Calculated properties

DFT (r2SCAN) predicts that Sc4PtZnGa2 (R-3m) has a real relative permittivity (n² − k²) at 633 nm of 2.1 and an optical dielectric constant (imaginary part, 633 nm) of 17.

DFT (r2SCAN) gives Ag6ZnSb (P4/mmm) a real relative permittivity (n² − k²) at 633 nm of -16 and an optical dielectric constant (imaginary part, 633 nm) of 11.

DFT (r2SCAN) gives La2RuAl3 (P63/mmc) a real relative permittivity (n² − k²) at 633 nm of 4.4 and an optical dielectric constant (imaginary part, 633 nm) of 26.

DFT (r2SCAN) gives Sr2Pt4AgAs3 (P-4m2) a real relative permittivity (n² − k²) at 633 nm of 2.2 and an optical dielectric constant (imaginary part, 633 nm) of 15.

DFT (r2SCAN) gives Ta2Pd (P4/nmm) a real relative permittivity (n² − k²) at 633 nm of 3.5 and an optical dielectric constant (imaginary part, 633 nm) of 26.

DFT (r2SCAN) predicts that Ca3Cu2Sn3 (Cmcm) has a real relative permittivity (n² − k²) at 633 nm of 1.8 and an optical dielectric constant (imaginary part, 633 nm) of 21.

DFT (r2SCAN) gives W5Al (Cmmm) a real relative permittivity (n² − k²) at 633 nm of 8.3 and an optical dielectric constant (imaginary part, 633 nm) of 35.

DFT (r2SCAN) gives Ca2Rh2B (C2/c) a real relative permittivity (n² − k²) at 633 nm of 0.78 and an optical dielectric constant (imaginary part, 633 nm) of 18.

DFT (r2SCAN) gives Nb12Ga3Ge (Pmmm) a real relative permittivity (n² − k²) at 633 nm of 0.91 and an optical dielectric constant (imaginary part, 633 nm) of 28.

DFT (r2SCAN) predicts that Y2Pd2Al3 (C2/m) has a real relative permittivity (n² − k²) at 633 nm of -5.4 and an optical dielectric constant (imaginary part, 633 nm) of 15.

DFT (r2SCAN) predicts that Y4AuS2 (Cmcm) has a real relative permittivity (n² − k²) at 633 nm of -1.2 and an optical dielectric constant (imaginary part, 633 nm) of 7.8.

DFT (r2SCAN) predicts that BaMgCuSn2 (I-4m2) has a real relative permittivity (n² − k²) at 633 nm of 6.2 and an optical dielectric constant (imaginary part, 633 nm) of 15.

DFT (r2SCAN) gives Zr2Mo2C3 (C2/m) a real relative permittivity (n² − k²) at 633 nm of 9.0 and an optical dielectric constant (imaginary part, 633 nm) of 20.

DFT (r2SCAN) gives TaPd2Au6 (C2/m) a real relative permittivity (n² − k²) at 633 nm of 8.4 and an optical dielectric constant (imaginary part, 633 nm) of 25.

DFT (r2SCAN) gives La2Rh5P2 (P4/mmm) a real relative permittivity (n² − k²) at 633 nm of -0.96 and an optical dielectric constant (imaginary part, 633 nm) of 20.

DFT (r2SCAN) gives Ta2GaC MAX phase (P6_3/mmc) a real relative permittivity (n² − k²) at 633 nm of 4.7 and an optical dielectric constant (imaginary part, 633 nm) of 16.

DFT (r2SCAN) predicts that Pt8Sn (I4/mmm) has a real relative permittivity (n² − k²) at 633 nm of -11 and an optical dielectric constant (imaginary part, 633 nm) of 22.

DFT (r2SCAN) gives Ni5AuAl4 (P4/mmm) a real relative permittivity (n² − k²) at 633 nm of -5.0 and an optical dielectric constant (imaginary part, 633 nm) of 11.

DFT (r2SCAN) gives BaAu4Ge12 (Im-3) a real relative permittivity (n² − k²) at 633 nm of 1.2 and an optical dielectric constant (imaginary part, 633 nm) of 36.

DFT (r2SCAN) predicts that Cu2GeO3 (Imm2) has a real relative permittivity (n² − k²) at 633 nm of 5.6 and an optical dielectric constant (imaginary part, 633 nm) of 1.6.

DFT (r2SCAN) predicts that Y3Ni2Ga9 (Immm) has a real relative permittivity (n² − k²) at 633 nm of 5.6 and an optical dielectric constant (imaginary part, 633 nm) of 25.

DFT (r2SCAN) predicts that Ba2IrZn (Amm2) has a real relative permittivity (n² − k²) at 633 nm of 1.7 and an optical dielectric constant (imaginary part, 633 nm) of 17.

DFT (r2SCAN) predicts that WMoNi2 (Pm) has a real relative permittivity (n² − k²) at 633 nm of 4.8 and an optical dielectric constant (imaginary part, 633 nm) of 30.

DFT (r2SCAN) predicts that ZrTaC2 (R-3m) has a real relative permittivity (n² − k²) at 633 nm of 1.2 and an optical dielectric constant (imaginary part, 633 nm) of 5.2.